DFT results

When a Ga interstitial (Ga_i) in Hf3C2N [No. 164] is calculated with DFT-r2SCAN, the change in total magnetic moment of the cell on adding one Ga atom is 0.00 Bohr magnetons.